Calculated properties

scheelite-type SrMoO4 (I41/a), +4.5% biaxial strain in the (100) plane
functional: GGA-PBEsol
lowest q = 0 optical phonon frequency ν_opt (minus sign if imaginary): 84.66 cm⁻¹
average ε∞: 3.616
n_avg (long-wavelength limit, mean over directions): 1.902
lab value: unstrained SrMoO4 (I41/a): refractive index 1.91 (at 589 nm)

Hg3CdS4 (mercury cadmium sulfide) (P-43m)
functional: MS1
ΔHf: -0.25 eV/atom

B2NP (P3m1), +2% biaxial strain in the (10-10) plane
functional: GFN1-xTB (tight binding)
mean atomic volume: 9.3 Å³/atom

CaGaAlS4 (calcium gallium aluminum sulfide) (P4/nbm), lattice fixed to that of SrGaAlS4
functional: CAM-B3LYP
calculated band gap Eg: 6.51 eV